Calculated properties

| Formula | Space group | Case | Theory | Result |
|---|---|---|---|---|
| As₂Se₃ (diarsenic triselenide) | C2/m, #12 | Ptᵢ | r²SCAN+rVV10 | QTAIM charge of the Pt atom with the defect in the +4 charge state 0.19 e; QTAIM charge of the Pt atom with the defect in the +2 charge state -0.03 e; QTAIM charge of the Pt atom with the defect in the 0 charge state -0.19 e; QTAIM charge of the Pt atom with the defect in the -2 charge state -0.23 e |
| ordered Ga₀.₇₅Al₀.₂₅P | P4̄3m, #215 | Ptᵢ, ordered alloy | r2SCAN | QTAIM charge of the Pt atom with the defect in the +2 charge state -0.49 e; QTAIM charge of the Pt atom with the defect in the +1 charge state -0.61 e; QTAIM charge of the Pt atom with the defect in the 0 charge state -0.71 e |